## bare Al(111), C atom (in C12H10Co2O6; bonded to 3 H and C; one of 3 alike) of reacted dicobalt hexacarbonyl tert-butylacetylene (rearranged), coverage 0.91 per nm²
r²SCAN ΔSCF on r²SCAN+rVV10 geometries results
remark: not checked against measurements; other products may be lower; the hole is probably overscreened in this small cell; a charge-transfer final state, so the main line may lie higher
core-level C 1s binding-energy shift (relative to C bonded to 3 H and C in gaseous CCTBA, after adding the adsorbate-free surface's work function): -1.27 eV
final-state (screening) part of the C 1s shift (relative to C bonded to 3 H and C in gaseous CCTBA, after adding the adsorbate-free surface's work function): -1.08 eV

## amorphous In-Ga-Zn oxide (In:Ga:Zn = 1:1:4), O atom (bonded to 1 In, 1 Ga and 1 Zn; 2.79 Å from the defect) at interstitial H (charge -1; as a hydroxyl; nearest metals Ga at 2.5 Å, Zn at 2.6 Å, Zn at 2.6 Å, Zn at 2.9 Å and Ga at 2.9 Å)
LAK on r²SCAN geometries results
remark: such values missed their lab check; a learned potential made the glass; it may ionize in a larger cell; metals trap two of the electrons, and in HSE06 such forms are almost never as stable as charge +1; the sign means little, as η is near 1
¹⁷O NMR quadrupolar coupling parameter C_Q: 3.20 MHz

## m-HfO₂, complex formed by substitutional tungsten on the hafnium site and a missing oxygen atom, charge +1, spin 1/2, on the O site with 4 Hf at a mean 2.20 Å, about C1 symmetry, nucleus: O with 1 W at 1.94 Å and 2 Hf at 2.13 to 2.16 Å, 1.94 Å from the atom with the most spin
HSE06 results
remark: the sign means little, as η is near 1
¹⁷O nuclear quadrupole coupling e²Qq/h: 2.46 MHz
η_EFG: 0.90

## hydroxylated bixbyite In₂O₃(111) surface with a bridging OH density of 3.4 nm⁻², reaction OH* + NH3 → NH2* + H2O (surface group's replacement), 1.78 nm² cell
transition-state theory on RPBE//r²SCAN+rVV10 results
remark: not checked against measurements; the barrier may be largely the molecule's release from another site
log10 r (r in s⁻¹ per free site), from the gas phase at 1 Torr and 200 °C: -3.7
log10 r (r in s⁻¹ per free site), from the gas phase at 1 Torr and 300 °C: -2.7
log10 r (r in s⁻¹ per free site), from the gas phase at 1 Torr and 400 °C: -2.0
log10 of the rate constant in s⁻¹ from the adsorbed state at 100 °C: 0.0
log10 of the rate constant in s⁻¹ from the adsorbed state at 200 °C: 2.7
log10 of the rate constant in s⁻¹ from the adsorbed state at 300 °C: 4.4